- tetragonal Cu₂MgF₁₂ (space group P4̄m2), pressurized to 2 GPa: r²SCAN+D3(BJ) volume 12.0 Å³ per atom